Calculated properties

| Compound | Symmetry | System | Theory | Remark | Result |
|---|---|---|---|---|---|
| Cu_Si substitutional defect at the coincidence interface formed by the Si-terminated (111) surfaces of CoSi2 and zinc-blende SiC | - | most compressed Si site, solute density 1/1.10 nm⁻², coincidence cell 9:13, twist 13.9°, ε(SiC) = 1.5%, 1.5% | r²SCAN | not checked against measurements; an idealized interface, with no sites tried inside the SiC | segregation energy from a substitutional site in bulk CoSi2 (negative if bound) -0.02 eV |
| RuSi | Pm-3m | vacancy-mediated Co diffusion, Ru-site species + V_Ru pair, chemical-potential range cut off by elemental precipitation or spontaneous vacancies, stability against other compounds not imposed | RPBE on r²SCAN geometries | the same calculation in r2SCAN missed its lab check; an upper bound; diffusion in real samples may be far faster | activation energy of diffusion with equilibrium vacancies (Ru-rich) 4.41 eV; activation energy of diffusion with equilibrium vacancies (Si-rich) 3.94 eV |
| amorphous Ga-Zn oxide (Ga:Zn = 1:5) | - | O atom (bonded to 1 Ga and 3 Zn; 2.99 Å from the defect) at an O vacancy (charge 0; the missing O was bonded to 1 Ga and 2 Zn; nearest metals Ga at 1.5 Å, Zn at 1.5 Å, Zn at 1.8 Å, Ga at 3.1 Å and Zn at 3.2 Å) | HSE06 on r²SCAN geometries | such values missed their lab check; a learned potential made the glass | quadrupole coupling C_Q of ¹⁷O -1.53 MHz |
| GaN | - | Sc–vacancy complex (Sc_Ga–Va_N), charge -1, spin 1, about Cs symmetry, nucleus: Sc with 3 N at 2.11 to 2.13 Å, part of the defect and with the most spin | DD-PBE0 on HSE06 geometries | transition-metal guests' couplings missed their lab check; the ground state is unsure; the orbital term is left out, and may be large | isotropic ⁴⁵Sc hyperfine coupling a 2.43 MHz; axial ⁴⁵Sc hyperfine coupling b (A∥ = a + 2b) -5.35 MHz |
| HfO2 | Pca21 | F on O's site next to Ti on Hf's site, charge +2, spin 1/2, on the O site with 3 Hf at a mean 2.10 Å, about C1 symmetry, nucleus: Ti with 6 O at 1.88 to 2.10 Å and 1 F at 2.47 Å, part of the defect, 2.1 Å from the atom with the most spin | HSE | transition-metal guests' couplings missed their lab check; much of the isotropic part may be the PAW potential's error; the electron may be partly the host's own; the orbital term is left out, and may be large | principal ⁴⁷Ti hyperfine value (smallest in size) 4.11 MHz; principal ⁴⁷Ti hyperfine value (middle in size) 4.47 MHz; principal ⁴⁷Ti hyperfine value (largest in size) 5.00 MHz; core-polarization part of the isotropic ⁴⁷Ti hyperfine coupling -2.12 MHz |
| F/Ge(110) at a coverage of one F on every top-layer Ge atom | - | etch step (*Ge)(*GeF)2GeF + HCl(g) → (*Ge)(*GeF)GeClF + *GeHF (HCl breaking the Ge-Ge chain bond), 1.36 nm² surface cell | RPBE//r²SCAN+rVV10 | r2SCAN+rVV10 missed its lab check on barriers | activation barrier (from the adsorbed state) 1.93 eV; transition-state energy (relative to the separated reactants) 2.03 eV; reverse barrier 0.75 eV; overall barrier (largest rise from any state to a later one) 2.03 eV |
| Mg,Ta-codoped polar orthorhombic ZrO2 (Pca2₁) with 3.12% Mg and 6.25% Ta on the cation sites | - | unstressed, one Zr29Ta2MgO64 SQS, uniform polarization inversion, polar → tetragonal → reversed polar | GGA-PBEsol | the same calculation in r2SCAN+rVV10 missed its lab check; real films switch at far lower fields | intrinsic coercive field from the path's steepest slope (forward) 9.8 MV/cm; intrinsic coercive field from the path's steepest slope (backward) 10.9 MV/cm |
| quartz (SiO2) | P3221 | S–vacancy complex (S_O–Va_O), charge +1, spin 1/2, about C1 symmetry, nucleus: Si with 4 O at 1.58 to 1.81 Å, part of the defect, 4.5 Å from the atom with the most spin | DD-PBE0 on HSE06 geometries | this charge is never the stable one | net spin on the atom (in its Voronoi cell) 0.001 electrons |
| perovskite CaTiO3 with 2 Sr for Ca and 2 Hf for Ti in 8 formula units | - | one quasi-random cell, stress-free, space group Cc, pseudocubic axes a ≤ b ≤ c | PBEsol on r²SCAN+rVV10 geometries | not checked against measurements | mean Born effective charge of Sr along a 2.44 e; mean Born effective charge of Sr along b 2.44 e; mean Born effective charge of Sr along c 2.61 e; mean Born effective charge of Ca along a 2.49 e; mean Born effective charge of Ca along b 2.49 e; mean Born effective charge of Ca along c 2.56 e |
| gaseous MgBr(NH2) | - | name: amidobromomagnesium | binary-encounter-Bethe (BEB) theory on G0W0 levels//ωB97X-D3(BJ) | not checked against measurements | electron energy at the peak of the ionization cross section 60 eV |
| TaSi2 | P6222 | vacancy-mediated Zr diffusion, on the Ta sublattice, in a pair with one Ta vacancy | PBEsol on r²SCAN geometries | not checked against measurements | solute-vacancy binding energy (positive if they attract) 0.11 eV |
| IrF6 adsorbed on Al/Ir-terminated IrAl(110) precovered with 9.8 F per nm² | - | 1.02 nm² cell | optB88-vdW//rev-vdW-DF2 | the same calculation in rev-vdW-DF2 missed its lab check on clean surfaces; the surface itself rearranges; an adsorbed state may be short-lived; it may split as it lands; the layer has a lower arrangement that the search missed; the search may have missed a lower arrangement of the layer; may include a further rebuilding of the surface | adsorption energy (negative if bound) -5.40 eV |
| a single Zr adatom at an A step (with a square microfacet) of Al(111) | - | - | r²SCAN+rVV10 | this method missed its lab check on barriers; the adatom is metastable, as it's lower once it enters or rearranges the surface | hopping barrier on the upper terrace 0.146 eV; hopping barrier along the step's foot 0.304 eV; barrier for descending the step by a hop, from its upper edge 1.323 eV; Ehrlich-Schwoebel barrier by a hop (descent saddle less terrace saddle) 1.177 eV; barrier for descending the step by exchange, from its upper edge 0.199 eV; Ehrlich-Schwoebel barrier by exchange (descent saddle less terrace saddle) 0.053 eV |
| H-saturated Si(001)-(2×1) with in-plane strain εxx = εyy = −3.0% | - | neutral In atom on Si's site, 2.22 nm² supercell | r²SCAN+rVV10 | its k-points omit Γ, so the gap may be too wide | highest occupied level of the slab (with In in the fourth atomic layer (between the dimer rows), relative to vacuum) -4.71 eV; lowest unoccupied level of the slab (with In in the fourth atomic layer (between the dimer rows), relative to vacuum) -4.58 eV; highest occupied level of the slab (with In in the fourth atomic layer (under a dimer row), relative to vacuum) -4.74 eV; lowest unoccupied level of the slab (with In in the fourth atomic layer (under a dimer row), relative to vacuum) -4.62 eV |
| Rh(C2H4)2(acac) adsorbed on Rh(111) precovered with 10.2 O per nm² | - | 1.57 nm² cell, acac: acetylacetonate | optB88-vdW//rev-vdW-DF2 | the same calculation in rev-vdW-DF2 missed its lab check on clean surfaces; includes a transfer of charge that depends on the cell, and is probably overstated; it may split as it lands; it binds differently on the clean surface | change in adsorption energy from the clean surface (positive if weaker) 0.65 eV |
| hydroxylated α-Al2O3(0001), with 15.3 bridging OH per nm² | - | reaction O-H* + B(OEt)3 → O-B(OEt)2* + EtOH (first ligand exchange), 1.37 nm² cell | r²SCAN+rVV10 | not checked against measurements | adsorption energy before reaction (negative if bound) -1.04 eV; reaction energy (from the separated reactants to the separated products) -0.23 eV; reaction energy (from the separated reactants to the adsorbed products, before desorption) -1.07 eV; desorption energy of the gaseous product 0.85 eV |